Computed values

Compound & Symmetry & System & Functional & Remark & Result \\
\hline
MnCu4Al5 intermetallic & P4/mmm & - & PBEsol & - & volume 12.7 Å³/atom \\
gold copper phosphide (AuCu5P) & P4/mmm & - & PET-OMat-S (machine-learned potential) & - & bulk modulus 126 GPa \\
ScSiGe & Cmcm & - & r2SCAN+rVV10 & - & volume 17.4 Å³/atom \\
Cd3HgS2Te2 & R3m & - & r2SCAN+rVV10 & - & energy of formation -0.52 eV/atom \\
Ca2Si3O8 & C2/m & -0.5% biaxial strain in the (001) plane & PBEsol+D3(BJ) & - & calculated smallest direct gap 4.790 eV \\
yttrium iridium telluride (Y7Ir2Te2) & Imm2 & - & PBEsol & - & volume 25.8 Å³/atom \\
ZnAl2SnO6 & R3 & - & PBEsol & - & mean electron mass 0.32 m_e \\
RhCo3Ag2 intermetallic & Amm2 & - & HSE06 & - & density of states within about 0.2 eV of the Fermi level 0.311 states/eV per atom; spin polarisation near the Fermi level -4.56 %; largest spin moment on one atom 2.399 μB \\
CuSiO3 & Pmma & -2.4% biaxial strain in the (001) plane & PBEsol+D3(BJ) & not the ground state & net moment 0.20 μB/atom \\
Ti2Co3Ni2Al3 intermetallic & P4mm & at 2 GPa & r2SCAN & doubtful & reflectance at 589 nm 43.91 %; refractive index at 589 nm 3.224; extinction coefficient at 589 nm 2.269; refractive index at 193 nm 1.689; extinction coefficient at 193 nm 2.229 \\
Ga2AlAs2Sb & P3m1 & - & WC & - & volume 24.9 Å³/atom \\
NiLi8 intermetallic & I4/mmm & - & MACE-MPA-0 (machine-learned potential) & - & volume 17.0 Å³/atom \\
Ca3In intermetallic & Cmcm & - & r2SCAN & - & density 2.689 g/cm³; mean distance to the nearest neighbour 3.288 Å; lattice constant a 4.083 Å; lattice constant b 13.71 Å; lattice constant c 10.37 Å; mean distance from the In site to its 8 nearest neighbours 3.329 Å \\
Rb4CuAu3O8 & Cm & at 0.5 GPa & HSE06 & - & lattice constant a 9.435 Å; lattice constant b 11.73 Å; lattice constant c 6.549 Å; density 5.523 g/cm³; mean distance to the nearest neighbour 2.141 Å; shortest distance from Rb to its first shell of neighbours 2.783 Å \\
Ti2NbVO8F2 & Cm & on the lattice of Zr2NbVO8F2 & HSE06 & - & calculated smallest direct gap 3.916 eV \\
lead mercury sulfide (Pb3HgS4) & Pmm2 & - & r2SCAN & - & lattice constant a 4.230 Å; lattice constant b 11.65 Å; lattice constant c 4.213 Å; density 7.600 g/cm³; mean distance to the nearest neighbour 2.784 Å \\